{"compound": "YAgAl2", "space_group": "Cmcm, #63", "method": "r²SCAN", "number of 4d electrons per yttrium atom in filled states": 2.2, "normalized first moment of the occupied Y 4d projected density of states about EF [eV]": -2.35, "number of 4d electrons per silver atom in filled states": 9.7, "normalized first moment of the occupied Ag 4d projected density of states about EF [eV]": -5.94, "number of 3p electrons per aluminum atom in filled states": 2.4, "normalized first moment of the occupied Al 3p projected density of states about EF [eV]": -3.03}
{"compound": "LaNi2Sn2", "space_group": "P4/nmm, #129", "method": "r²SCAN", "number of 5d electrons per lanthanum atom in filled states": 2.2, "normalized first moment of the occupied La 5d projected density of states about EF [eV]": -2.39, "number of 4f electrons per lanthanum atom in filled states": 0.2, "normalized first moment of the occupied La 4f projected density of states about EF [eV]": -1.60, "number of 3d electrons per nickel atom in filled states": 8.9, "normalized first moment of the occupied Ni 3d projected density of states about EF [eV]": -1.72}
{"compound": "SrCaPdSi3", "space_group": "Fmmm, #69", "method": "r²SCAN", "number of 4d electrons per palladium atom in filled states": 9.4, "normalized first moment of the occupied Pd 4d projected density of states about EF [eV]": -3.31, "number of 3p electrons per silicon atom in filled states": 3.3, "normalized first moment of the occupied Si 3p projected density of states about EF [eV]": -2.69}
{"compound": "Rb2YbMgSb2", "space_group": "P-4m2, #115", "method": "r2SCAN+rVV10", "number of 4p electrons per rubidium atom in filled states": 6.0, "normalized first moment of the occupied Rb 4p projected density of states about the VBM [eV]": -13.16, "number of 5d electrons per ytterbium atom in filled states": 1.9, "number of 4f electrons per ytterbium atom in filled states": 13.9, "normalized first moment of the occupied Yb 4f projected density of states about the VBM [eV]": -0.06, "number of 5s electrons per antimony atom in filled states": 1.6}
{"compound": "C13H11BrF3NO4", "space_group": "P-1", "method": "r2SCAN+rVV10", "number of 2p electrons per nitrogen atom in filled states": 3.7, "normalized first moment of the occupied N 2p projected density of states about the VBM [eV]": -3.50, "number of 4p electrons per bromine atom in filled states": 5.0, "normalized first moment of the occupied Br 4p projected density of states about the VBM [eV]": -1.82, "number of 2p electrons per fluorine atom in filled states": 5.2, "normalized first moment of the occupied F 2p projected density of states about the VBM [eV]": -5.82}
{"compound": "LaSc2Au3", "space_group": "P4/mmm, #123", "method": "r²SCAN", "number of 5d electrons per lanthanum atom in filled states": 2.4, "normalized first moment of the occupied La 5d projected density of states about EF [eV]": -2.08, "number of 4f electrons per lanthanum atom in filled states": 0.2, "normalized first moment of the occupied La 4f projected density of states about EF [eV]": -1.83, "number of 3d electrons per scandium atom in filled states": 1.8, "normalized first moment of the occupied Sc 3d projected density of states about EF [eV]": -2.51}
{"compound": "Rh2Ti4S9", "space_group": "P-3c1, #165", "method": "r²SCAN", "number of 4d electrons per rhodium atom in filled states": 7.9, "normalized first moment of the occupied Rh 4d projected density of states about EF [eV]": -3.08, "number of 3d electrons per titanium atom in filled states": 2.7, "normalized first moment of the occupied Ti 3d projected density of states about EF [eV]": -3.22, "number of 3p electrons per sulfur atom in filled states": 4.6, "normalized first moment of the occupied S 3p projected density of states about EF [eV]": -4.19}
{"compound": "SrAl2Te2Se2", "space_group": "Cccm", "method": "r2SCAN+rVV10", "number of 3p electrons per aluminum atom in filled states": 1.7, "number of 5s electrons per tellurium atom in filled states": 1.7, "normalized first moment of the occupied Te 5s projected density of states about the VBM [eV]": -10.41, "number of 5p electrons per tellurium atom in filled states": 4.7, "normalized first moment of the occupied Te 5p projected density of states about the VBM [eV]": -1.79, "number of 4p electrons per selenium atom in filled states": 4.8}